Computed values

compound & space group & case & method & remark & result \\
\hline
Rh₃Cu₄ & I4/mmm & - & DFT-LDA & - & density of electronic states g(E) within roughly 0.2 eV on either side of the Fermi level 0.978 states/eV per atom \\
PdMoP₂ & P6₃/mmc & neutral P_Pd, 32-atom cell, from the pure elements & r2SCAN meta-GGA & - & formation energy E_f 2.59 eV \\
Fe₂CoNi₅ & Cmmm & - & DFT (PBEsol) & - & density of electronic states g(E) within roughly 0.4 eV on either side of the Fermi level 0.812 states/eV per atom; spin polarisation of the electronic states near the Fermi level -51.03 %; modulus of rigidity (Hill average) 116.6 GPa; Hill Young's modulus E_H 299.0 GPa; largest normal-mode wavenumber at the simulation cell's Brillouin-zone center 292.2 cm⁻¹; largest atomic spin magnetic moment 2.789 Bohr magnetons \\
(10-10)-oriented MgPrGa surface & P-62m & 6.4 Å film & PET-OMat-S (machine-learned potential) & - & surface formation energy 1.01 J/m^2 \\
CaInF₆ & - & slab cut parallel to the (001) plane, about 13 Å thick, with Cl for the outermost F & DFT (PBEsol) & - & mean NN distance 2.123 Å; thickness between the outermost atoms 13.71 Å; shortest interatomic distance between a substituted site and the remainder of the film 2.564 Å \\
delta-WN & P-6m2 & La substituting for W, 12.5% La & r2SCAN+rVV10+SOC & - & density of electronic states g(E) within roughly 0.4 eV on either side of the Fermi level 0.416 states/eV per atom \\
MgZn₂Te₃ & Cmc2₁ & neutral Mg_Zn (site 1 of 2), 24-atom cell, from the pure elements & DFT (PBEsol) & - & formation energy E_f -0.79 eV \\
LaNb₂Ni₉ & C2/m & neutral V_Ni (10-fold site), 36-atom cell, from the pure elements & BEEF-vdW & doubtful: it includes the strain energy of another functional's geometry & formation energy E_f 1.55 eV \\